Compound  Symmetry  Functional  Formation energy [eV/atom]  experiment
Na2Zn3(SeO3)4·2H2O  C2/c, #15  r2SCAN+rVV10  -1.28  -
CuLaCa2Sr  P4/mmm, #123  DFT (r2SCAN)  0.02  -
AlCu  Pmma, #51  DFT (r2SCAN)  -0.20  AlCu (C2/m): formation enthalpy = -9.5 kcal/mol (298 K)
Be2Nb  Fd-3m, #227  DFT (r2SCAN)  -0.21  formation enthalpy = -14.6 kcal/mol, or -0.211 eV/atom (298 K)
PdCoO4  P2_1/c, #14  r2SCAN+U  -0.68  -
Fe3Pt4Ag  P4/mmm  DFT (r2SCAN)  -0.27  -
Ag4Au2Sn3  C2/m  DFT (r2SCAN)  -0.02  -
GaAu7Sr2  P-4m2, #115  DFT (r2SCAN)  -0.51  -
Ag2GaSn  P21/m  DFT (r2SCAN)  0.09  -
GaBa  P-1, #2  DFT (r2SCAN)  -0.48  -
Ra2CmO4  Pbam, #55  DFT (r2SCAN)  -2.81  -
VCoNi  Cmcm  DFT (r2SCAN)  -0.13  -